At the r2SCAN+rVV10 level, Pm-3m FeRh(110) on Pm-3m ScF3(110) (remark: this method failed a lab check: work of separation) shows a work of separation of 0.78 J/m².
According to HSE06 + SOC, In0.5Al0.5As/In0.25Al0.1875Ga0.5625As on InP(001) has an electron barrier from the first layer into the second of -0.244 eV, a hole barrier from the first layer into the second of -0.268 eV, a computed first layer's gap of 1.429 eV and a computed second layer's gap of 0.917 eV.
At the r2SCAN level, a crystalline OsPd gate on a-HfO₂ (remark: a learned potential made the glass; this method failed its lab check) shows an effective work function of 4.676 eV.
At the r2SCAN+rVV10 with HSE06 band edges level, the NiAl(110)/CuGaO₂(01-12) interface (remark: this method failed a lab check: a barrier's change between two metals on one substrate) shows an electron barrier of 0.89 eV and a hole barrier of 1.55 eV.
According to r2SCAN with HSE06 band edges, Ni₃Si on top of AlSb(001) (remark: this method failed its lab check) has an electron barrier of 1.05 eV and a hole barrier of 0.52 eV.
At the r2SCAN+rVV10 level, Co(0001) on Pd2Si(11−21) (Fe2P structure) shows a spacing of 1.93 Å.
At the r2SCAN with HSE06 band edges level, CaAl₂ on top of BeTe(001) (remark: this method failed its lab check) shows an electron barrier of 1.25 eV and a hole barrier of 1.16 eV.
According to r2SCAN+rVV10 with HSE06 band edges, the Ta(110)/cubic LaAlO₃(110) interface (remark: this method failed a lab check: a barrier's change between two metals on one substrate) has an electron barrier of 0.46 eV and a hole barrier of 4.41 eV.
At the r2SCAN+rVV10 with HSE06 band edges level, a PbSe(110)/CaF₂(110) junction shows a valence offset (film less substrate) of 5.13 eV.
At the r2SCAN+rVV10 level, CaBr₂(110) on Si₃Ge(112) [diamond structure (110)] shows a work of separation of 0.43 J/m², a shortest distance across of 2.41 Å and an interface dipole of 0.22 eV.
According to r2SCAN+rVV10 with HSE06 band edges, VSe₂/ML GeSe (remark: this method failed a lab check: a barrier's change between two contacts, against spectra) has an electron barrier of 1.681 eV and a hole barrier of 0.189 eV.
According to r2SCAN with HSE06 band edges, Eu on top of Si(001) has an electron barrier of 0.14 eV and a hole barrier of 0.98 eV.
According to r2SCAN+rVV10, Pd₃S(110) on YScO₃(100) has a shortest distance across of 2.09 Å and an interface dipole of 0.69 eV.
At the r2SCAN+rVV10 level, Ti₃AlC(100) on CoCr₂O₄(100) (remark: this method failed a lab check: work of separation) shows a work of separation of 3.81 J/m².
At the r2SCAN level, SrSi on top of 3C-SiC(001) shows an interface energy of 1.76 J/m².
According to r2SCAN, a-La₀.₅Si₀.₅O₁.₅N₀.₁₇ on top of ML MoTe₂ (remark: a learned potential made the glass; this method failed its lab check) has an insulator density of 4.542 g/cm³ and an insulator's optical permittivity of 3.341.